Q: What does PBE+U give for EuCdZn10 (space group I4_1/amd)?
A: The largest spin moment on one atom is 6.730 μB.

Q: What does RPBE give for YScNb2O8 (space group P1) (-1.5% axial strain in the [010] direction)?
A: The calculated smallest direct gap is 2.973 eV.

Q: What does GGA-PBE give for HfTi3O8 (space group Immm) (-0.75% uniaxial strain along [010])?
A: The lattice constant a is 6.093 Å, the lattice constant b is 6.575 Å, the lattice constant c is 6.673 Å, the density is 5.591 g/cm³, the mean distance to the nearest neighbour is 1.973 Å and the shortest distance from O to its first shell of neighbours is 1.945 Å.

Q: What does GGA-PBE give for a sheet of Mg2Cd2I5Cl3?
A: The electron affinity is 3.88 eV.

Q: What does MACE-MPA-0 (machine-learned potential) give for Cs2SnBr4Cl2 (space group I4/mmm) (remark: without LO-TO splitting)?
A: The top optical phonon is 275 cm-1.

Task: estimate the r²SCANh+D4 result for Cu2InGaO4 (space group C2/m).
Answer: calculated band gap 1.62 eV

Task: estimate the GGA-PBEsol result for Fe3CoNi8 (space group Pmmm) ((001) plane strained biaxially by -2.4%).
Answer: volume 10.4 Å³/atom

Task: estimate the r²SCAN result for Cd5HgTe6 (space group C2/m).
Answer: energy of formation -0.35 eV/atom